First-principles data

Within TM, AlMn3V2 (space group Cmmm) (remark: doubtful) is found to have a magnetic moment of 0.4 μ_B/atom.
Within PET-OMAD-S (machine-learned potential), Hg2MgSe3 (space group Cmc2_1) is found to have an average volume per atom of 28 Å³/atom.
Within PBEsol, Zn6CuV (space group P4/mmm) is found to have an average volume per atom of 13 Å³/atom.
Within rVV10, BiAsSe (space group C2/m) (at a pressure of 2 GPa) is found to have a computed VBM–CBM gap of 0.0 eV.
Within PET-OMat-S+D3(BJ) (machine-learned potential), ZrHf2S2Se4 (space group C2/m) is found to have a modulus of rigidity (Hill average) of 27.52 GPa, a Hill Young's modulus E_H of 66.69 GPa and a polycrystalline Poisson's ratio ν (Hill average) of 0.212.
Ni5V (space group C2/m) ([001] axis strained by +1.5%, remaining dimensions unchanged) was studied in r2SCAN, where its mean nearest-neighbor separation equals 2.455 Å, its minimum distance from Ni to its nearest neighbors equals 2.454 Å and its longest Ni bond length in the first coordination shell equals 2.528 Å.
Within LDA, Ac2PH2Br (space group P-3m1) is found to have an average volume per atom of 21 Å³/atom.
Within r2SCAN, CuAgPtHf (space group I-4m2) is found to have a product of resistivity and electron mean free path in the ab plane of 16.56 10⁻¹⁶ Ω m² and a ρλ along the c-axis of 38.34 10⁻¹⁶ Ω m².
In3NaP2Te2 (space group P-4m2) (cell parameters taken from AgIn3P2Te2) was studied in PBEsol, where its computed minimum direct band gap equals 0.716 eV.
delta-Pd2Al3 (space group P-3m1) (-1% biaxial strain in the (11-20) plane) was studied in HSE06, where its average volume per atom equals 16 Å³/atom.
Within PET-OMAD-S (machine-learned potential), Ta2ZrSi2 (space group P4/mbm) is found to have an elastic stiffness coefficient c44 of 118.0 GPa, a polycrystalline Poisson's ratio ν (Hill average) of 0.233, a longitudinal wave speed c_L in a polycrystal of 5.556 km s⁻¹, a transverse elastic wave velocity in the polycrystal of 3.278 km s⁻¹ and a θ_D^el of 426.7 K.
CdPbCaO2ICl (space group Cm) was studied in r2SCAN, where its computed VBM–CBM gap equals 3.4 eV.
AgHg2GaS4 (space group I-42m) (-1% biaxial strain in the (001) plane) was studied in PBEsol, where its energy relative to the unstrained structure equals 0.772 meV atom⁻¹ and its direction-averaged in-plane stress σ_ip (positive for tension) equals -0.540 GPa.
Within DD-r2SCANH, InAgCa2Te4 (space group I-42m) is found to have a computed VBM–CBM gap of 2.5 eV.
Within LDA, Sn2Cu4S2Te3Se (space group P1) (remark: doubtful: it includes the strain energy of another functional's geometry) is found to have a heat of formation of -0.1 eV per atom.
NiZrSi (space group C2/m) was studied in HSE06, where its computed VBM–CBM gap equals 0.0 eV.
Within M06-2X, GaAgBe2Se4 (space group I-42m) is found to have a computed minimum direct band gap of 5.396 eV.
Within TM, AlGaB2N4 (space group Cm) is found to have a computed minimum direct band gap of 3.949 eV.
Within r2SCAN, Fr2Tl2I3Br (space group Pm) is found to have an average volume per atom of 50 Å³/atom.
AuInSe2 (space group C2) was studied in PBEsol, where its K_0 equals 29 GPa.
Cd3MgSeTe3 (space group P3m1) ([11-20] axis strained by +1.5%, remaining dimensions unchanged) was studied in PBEsol, where its energy relative to the unstrained structure equals 1.344 meV atom⁻¹ and its uniaxial stress (tension positive) equals 0.878 GPa.
Within PET-OMat-S (machine-learned potential), Pb2Mg2S3Se (space group R3m) is found to have an average volume per atom of 30 Å³/atom.
Zn4PdPt2 (space group I4/mmm) was studied in HSE06, where its computed VBM–CBM gap equals 0.0 eV.
CdZn3Ba2O6 (space group C2) was studied in PBEsol, where its K_0 equals 114 GPa.